B1 HfC, (110) face, 8.1 Å thin film; LDA (VWN) (remark: doubtful: it includes the strain energy of another functional's geometry); E_surf 4.08 J/m² [experimental value: HfC (phase not stated): mean surface energy = 1.825 J/m² (1773 K, multiphase equilibrium)]
L10 NiPt (P4/mmm, tetragonal), (101) face, 8.7 Å thin film; CHGNet 0.3.0 (machine-learned potential); E_surf 1.24 J/m²
In2CS (P3m1, trigonal), (11-20) face, 5.7 Å thin film; DFT-PBEsol; E_surf 0.93 J/m²
In3Ga2As4Sb (Imm2), (100) surface, 8.5 Å film; DFT-PBEsol; E_surf 0.52 J/m²
anhydrite (CaSO4) (Cmcm), (100) surface, 7.0 Å film; DFT (LDA) (remark: doubtful: it includes the strain energy of another functional's geometry); E_surf 0.39 J/m²
Ti-Ag compound Ti2Ag (I4/mmm, tetragonal), (001) face, 5.9 Å thin film; LDA (VWN) (remark: doubtful: it includes the strain energy of another functional's geometry); E_surf 3.01 J/m²
Ga3AlP2As2 (R3m, rhombohedral), (11-20) face, 5.9 Å thin film; DFT (LDA) (remark: doubtful: it includes the strain energy of another functional's geometry); E_surf 0.96 J/m²
TiAg3 (Pm-3m), (111) surface, 7.1 Å film; PET-OMat-S (machine-learned potential); E_surf 0.86 J/m²
B1 LiH, (001) face, 4.0 Å thin film; PBEsol+D3(BJ) (remark: doubtful: it includes the strain energy of another functional's geometry); E_surf 0.75 J/m²
tetragonal WSi2, (001) face, 15.6 Å thin film; DFT-PBE (remark: doubtful: it includes the strain energy of another functional's geometry); E_surf 2.53 J/m²
TiNiGe (Pnma), (100) surface, 12.4 Å film; DFT-PBE (remark: doubtful: it includes the strain energy of another functional's geometry); E_surf 2.35 J/m²
Ir-Ni compound Ir3Ni2 (C2/m, monoclinic), (100) face, 3.8 Å thin film; DFT-PBEsol; E_surf 2.98 J/m²
Pt2GeSi (Pmn2_1, orthorhombic), (100) face, 7.3 Å thin film; DFT-PBE (remark: doubtful: it includes the strain energy of another functional's geometry); E_surf 1.39 J/m²
C38-type MnAlGe, (100) face, 9.6 Å thin film; DFT-r2SCAN (remark: doubtful: it includes the strain energy of another functional's geometry); E_surf 1.35 J/m²
Pd-Sn compound PdSn4 (Ccce, orthorhombic), (110) face, 8.4 Å thin film; PET-OMAD-S (machine-learned potential); E_surf 0.64 J/m²
GeSiO4 (Cmmm, orthorhombic), (010) face, 12.2 Å thin film; DFT (LDA) (remark: doubtful: it includes the strain energy of another functional's geometry); E_surf 1.44 J/m²
wurtzite GaP (P63mc), (11-20) surface, 9.7 Å film; MS2 (remark: doubtful: it includes the strain energy of another functional's geometry); E_surf 0.77 J/m² [experimental value: GaP (F-43m): surface energy = 2 J/m² (single crystal, (111) face, indentation bend fracture)]
zinc-blende HgSe (F-43m), (110) surface, 13.0 Å film; PET-OMAD-S (machine-learned potential); E_surf 0.17 J/m²
TiSi (Cmmm), (100) surface, 5.4 Å film; DFT-PBE (remark: doubtful: it includes the strain energy of another functional's geometry); E_surf 1.49 J/m²
VGe2Sb (R3m, rhombohedral), (11-20) face, 5.5 Å thin film; DFT-r2SCAN; E_surf 0.57 J/m²
HfZrN2 (I41/amd), (001) surface, 6.8 Å film; DFT-r2SCAN (remark: doubtful: it includes the strain energy of another functional's geometry); E_surf 1.64 J/m²
Co-Sn compound CoSn2 (I4/mcm, tetragonal), (101) face, 10.2 Å thin film; DFT-PBE (remark: doubtful: it includes the strain energy of another functional's geometry); E_surf 0.58 J/m²
TiW5 (Cmmm), (010) surface, 13.5 Å film; EAM (force field); E_surf 2.68 J/m²
CsCl-type MgAg, (110) face, 11.6 Å thin film; DFT-PBEsol; E_surf 0.98 J/m²